Computed values

| Formula | Case | Method | Remark | Result |
|---|---|---|---|---|
| amorphous HfO2 with 6.7×10¹⁴ OH/cm² | reaction MoCl5 → MoCl4* + Cl* at a full inhibitor layer of acetylacetone (enol) (bound by Hacac + OH* → C5H7O2* + H2O; 3.3 per nm²), at a gas pressure of 10 Pa, in a 1.19 nm² simulation cell | transition-state theory on HSE06-D3(BJ)//r²SCAN+rVV10 | not checked against measurements; an electron may have moved between the precursor and the surface; from a constrained structure, not a true saddle; in the adsorbed product the ligand only bridges to the surface; its electronic state is in doubt; one patch of a glass that a learned potential made; the adsorbed precursor is ionized, so this holds only at about one per cell; the product can fall back, so it assumes a further step that takes 1 s; the top may be a constrained point on the way into the layer; the top of the way in, as none of the reaction's own was located; with estimated vibrations | log10 of the net rate per site in s⁻¹, ignoring competing reactions (250 °C) -16.5; log10 of the net rate per site in s⁻¹, ignoring competing reactions (400 °C) -16.0; log10 of the net rate per site in s⁻¹, ignoring competing reactions (550 °C) -15.6 |
| bare (111) face of copper | reaction C2H5S* → C2H5* + S* at a full inhibitor layer of diethyl disulfide (bound by Et2S2 → 2 C2H5S*; 2.7 per nm²), A = 1.48 nm² per cell | transition-state theory on r²SCAN+rVV10 | this method missed its lab check on layers' densities and losses; the product can fall back, so it assumes a further step that takes 1 s; the products may lie far above their lowest places; with estimated vibrations | log10 of the net rate per site in s⁻¹, ignoring competing reactions (150 °C) -2.6; log10 of the net rate per site in s⁻¹, ignoring competing reactions (250 °C) -2.2; log10 of the net rate per site in s⁻¹, ignoring competing reactions (350 °C) -1.9; log10 of the net rate per site in s⁻¹, ignoring competing reactions (450 °C) -1.7 |
| Cl-covered α-cristobalite SiO2(101) (Cl coverage 4.9 nm⁻²) | reaction MoOCl4 → MoOCl4* (with its Mo=O added across a bond of the surface's Si, which opens), at a gas pressure of 10 Pa, in a 1.63 nm² simulation cell | transition-state theory on optB88-vdW//r²SCAN+rVV10 | r2SCAN+rVV10 missed its lab check on sticking probabilities; the product can fall back, so it assumes a further step that takes 1 s; with estimated vibrations | log10 of the net rate per site in s⁻¹, ignoring competing reactions (150 °C) -31.0; log10 of the net rate per site in s⁻¹, ignoring competing reactions (250 °C) -27.7; log10 of the net rate per site in s⁻¹, ignoring competing reactions (350 °C) -25.4; log10 of the net rate per site in s⁻¹, ignoring competing reactions (450 °C) -23.8 |
| bare (0001) face of ruthenium | reaction Ru(EtCp)2 → C14H17Ru* + H* (by C-H scission; Ru(EtCp)2 = bis(ethylcyclopentadienyl)ruthenium) at a full inhibitor layer of butyltrihydroxysilane (bound by Si(nBu)(OH)3 → SiC4H11O3* + ½ H2; 5.1 per nm²), at a gas pressure of 10 Pa, in a 1.57 nm² simulation cell | transition-state theory on rev-vdW-DF2//r²SCAN+rVV10 | not checked against measurements; from a constrained structure, not a true saddle; the final products' energy is unknown; with estimated vibrations | log10 of the net rate per site in s⁻¹, ignoring competing reactions (150 °C) -54.1; log10 of the net rate per site in s⁻¹, ignoring competing reactions (250 °C) -44.1; log10 of the net rate per site in s⁻¹, ignoring competing reactions (350 °C) -37.3 |
| bare W(110) | reaction MoF6 → MoF5* + F* at a full inhibitor layer of (dimethylamino)trimethylsilane (bound by SiMe3(NMe2) → SiC5H14N* + ½ H2; 2.0 per nm²), 1.48 nm² cell, gas at 10 Pa | transition-state theory on optB88-vdW//r²SCAN+rVV10 | not checked against measurements; an unconfirmed saddle; the inhibitors move aside, over an unknown barrier; with estimated vibrations | log10 of the net rate per site in s⁻¹, ignoring competing reactions (250 °C) 4.2; log10 of the net rate per site in s⁻¹, ignoring competing reactions (400 °C) 4.1; log10 of the net rate per site in s⁻¹, ignoring competing reactions (550 °C) 4.1 |
| clean TiN (100) facet | reaction ZrCl4 → ZrCl3* + Cl* at a full inhibitor layer of aniline (bound by aniline → C6H6N* + ½ H2; 4.5 per nm²), at a gas pressure of 10 Pa, in a 1.78 nm² simulation cell | transition-state theory on optB88-vdW//r²SCAN+rVV10 | not checked against measurements; from a constrained structure, not a true saddle; other bonds change too; the inhibitors move aside, over an unknown barrier; the product can fall back, so it assumes a further step that takes 1 s; the top may be a constrained point on the way into the layer; with estimated vibrations | log10 of the net rate per site in s⁻¹, ignoring competing reactions (150 °C) -15.8; log10 of the net rate per site in s⁻¹, ignoring competing reactions (250 °C) -15.0; log10 of the net rate per site in s⁻¹, ignoring competing reactions (350 °C) -14.7 |
| model of the native oxide film on cobalt, wurtzite CoO(0001) with bridging OH at a surface density of 5.7 nm⁻² | reaction O-H* + Hf(NO3)4 → O-Hf(NO3)3* + HNO3, at a gas pressure of 10 Pa, in a 1.40 nm² simulation cell | transition-state theory on rev-vdW-DF2//r²SCAN+rVV10 | this method missed its lab check on sticking probabilities; a lower path may exist; includes a rearrangement of the surface; the adsorbed molecule has a nearly broken bond; this method nearly closes the oxide's gap; with estimated vibrations | log10 of the net rate per site in s⁻¹, ignoring competing reactions (150 °C) -2.9; log10 of the net rate per site in s⁻¹, ignoring competing reactions (250 °C) -0.2; log10 of the net rate per site in s⁻¹, ignoring competing reactions (350 °C) 1.6; log10 of the net rate per site in s⁻¹, ignoring competing reactions (450 °C) 2.9 |
| amorphous Al2O3 with 7.2×10¹⁴ OH/cm² | reaction Mo(CO)6 → Mo(CO)5* + CO at a full inhibitor layer of octylphosphonic acid (bound by OctPO3H2 → OctPO3H2*; 4.5 per nm²), at a gas pressure of 10 Pa, in a 1.11 nm² simulation cell | transition-state theory on HSE06-D3(BJ)//r²SCAN+rVV10 | not checked against measurements; a structure isn't fully relaxed; from a constrained structure, not a true saddle; one patch of a glass that a learned potential made; the final products' energy is unknown; the reference layer relaxed to a lower form; the slab has a lower form; with estimated vibrations | log10 of the net rate per site in s⁻¹, ignoring competing reactions (150 °C) -80.2; log10 of the net rate per site in s⁻¹, ignoring competing reactions (250 °C) -64.9; log10 of the net rate per site in s⁻¹, ignoring competing reactions (350 °C) -54.5 |